First-principles data

| Formula | Symmetry | Case | Functional | Result |
|---|---|---|---|---|
| PdAu₂Zn₅ | C2/m, no. 12 | Pt_Pd defect, 1 out of 4 | r2SCAN meta-GGA | a-axis lattice constant 5.874 angstrom; lattice constant b 5.865 angstrom; lattice constant c 7.484 angstrom; avg. dopant–NN distance (14 neighbors) 2.846 angstrom; change in cell volume per atom 0.066 % |
| SrGa4O7 | C2/c | Br substituting for O (site 4 of 4), 1 in 14 | r2SCAN meta-GGA | a-axis lattice constant 13.86 angstrom; lattice constant b 9.423 angstrom; lattice constant c 5.735 angstrom; avg. dopant–NN distance (3 neighbors) 2.703 angstrom; change in cell volume per atom 4.571 % |
| PdPbF₆ | R3̄m, no. 166 | Ga_Pd defect, 1 out of 4 | r2SCAN meta-GGA | a-axis lattice constant 7.245 angstrom; lattice constant c 6.962 angstrom; avg. dopant–NN distance (6 neighbors) 1.896 angstrom; change in cell volume per atom -1.461 % |
| MgYRh | P6̄2m, no. 189 | - | r2SCAN meta-GGA | a-axis lattice constant 7.282 angstrom; lattice constant c 4.032 angstrom; density 5.814 g cm⁻³; average nearest-neighbor distance 2.811 angstrom; shortest interatomic contact 2.681 angstrom |
| CuAlTe₂ | I4̄2d, no. 122 | Ag_Al defect, 10% Ag substitution | r2SCAN meta-GGA | a-axis lattice constant 6.045 angstrom; lattice constant c 12.02 angstrom; avg. dopant–NN distance (4 neighbors) 2.731 angstrom; change in cell volume per atom 0.211 % |
| Sn₆Ge₁₄As | Cm, no. 8 | middle impurity pair | r2SCAN meta-GGA | a-axis lattice constant 7.294 angstrom; lattice constant b 12.66 angstrom; lattice constant c 24.34 angstrom; d_min(As–As) 4.212 angstrom |
| rhombohedral Bi2Te3 | R-3m | I substituting for Te (3-fold site), 1 in 21 | r²SCAN+D3(BJ) | a-axis lattice constant 4.437 angstrom; lattice constant c 31.29 angstrom; avg. dopant–NN distance (3 neighbors) 3.269 angstrom; change in cell volume per atom 0.987 % |
| LaNi2Al5 | Immm | - | r2SCAN meta-GGA | a-axis lattice constant 4.013 angstrom; lattice constant b 7.012 angstrom; lattice constant c 9.664 angstrom; density 4.778 g cm⁻³; average nearest-neighbor distance 2.459 angstrom; shortest interatomic contact 2.271 angstrom |